First-principles data

With HSE06, we obtain for HoBO3 [R-3c] (remark: 4f levels left out) a computed least direct gap of 7.21 eV.
With r2SCAN, we obtain for YCrB4-type HoAlB₄ a volume of 10.1 Å³ per atom.
Calculations on LiTaRhIn [F-43m] (carriers: holes) with PBEsol, with HSE06's band energies yield a hole mobility from full matrix elements, along the best axis of 260 cm²/(V s), a weighted hole mobility, the mobility times the density-of-states mass to the power 3/2 of 240 cm²/(V s), a momentum relaxation time of holes of 69 fs, a size of the Seebeck coefficient with 10¹⁸ holes per cm³, by that model of 450 μV/K, an acoustic phonons' share of the holes' resistance, to the nearest 5% of 15 % and a holes' density-of-states mass on HSE06's bands of 0.94 mₑ.
With r2SCAN, we obtain for Pt6SbAsTe2 [R3m] a bulk modulus of 61 GPa.
Calculations on LiC5 [C2/m] (spin-orbit: if heavy) with r2SCAN yield a logarithmic mean energy of the phonons that couple of 89.0 meV, a coherence length without defects in r2SCAN, with any correction for spin-orbit coupling of 744 nm, a spread of the superconducting gap over the Fermi surface in r2SCAN, with any correction for spin-orbit coupling of 15 % and a product of λ and the phonons' mean square energy in r2SCAN, with any correction for spin-orbit coupling of 6739 meV².
Calculations on RbNaAl₂(CN₂)₄ [P2₁2₁2] with r2SCAN yield a shear modulus of 35 GPa and a Young's modulus of 94 GPa.
Calculations on WSi₂O₇ [Pa-3] with r2SCAN yield a net moment of 0.00 μB per atom.
With r2SCAN, we obtain for PbC₂NH₈I₂Br [P1] an energy of formation of -0.42 eV per atom.